{"compound": "CFe2SiTh", "space_group": "Cmcm, No. 63", "method": "r²SCAN", "net moment [μB per atom]": 0.0}
{"compound": "AlCr5Ta6", "space_group": "Immm, No. 71", "method": "r²SCAN", "net moment [μB per atom]": 0.0}
{"compound": "C13H18Cl2FeN4O", "space_group": "P1", "method": "r2SCAN+rVV10", "net moment [μB per atom]": 0.1}
{"compound": "O19Os6Yb4", "space_group": "I23, No. 197", "method": "r²SCAN", "net moment [μB per atom]": 0.0}
{"compound": "F6MnSr2", "space_group": "P42/mnm, No. 136", "method": "r2SCAN+U", "net moment [μB per atom]": 0.6}
{"compound": "EuPtSn", "space_group": "Pnma, No. 62", "method": "r²SCAN", "net moment [μB per atom]": 0.0}
{"compound": "CrCu4Te4", "space_group": "I-42m, No. 121", "method": "r²SCAN", "net moment [μB per atom]": 0.3}
{"compound": "HfMn12", "space_group": "C2", "method": "r²SCAN", "net moment [μB per atom]": 0.0}
{"compound": "S3TiY", "space_group": "Pnma, No. 62", "method": "r²SCAN", "net moment [μB per atom]": 0.2}
{"compound": "Cl4Rb2Ti", "space_group": "I4/mmm, No. 139", "method": "r2SCAN+U+rVV10", "net moment [μB per atom]": 0.0}
{"compound": "Cr2Rh8Zn", "space_group": "C2/m", "method": "r²SCAN", "net moment [μB per atom]": 0.0}
{"compound": "BaCoP", "space_group": "P4/nmm, No. 129", "method": "r2SCAN+rVV10", "net moment [μB per atom]": 0.0}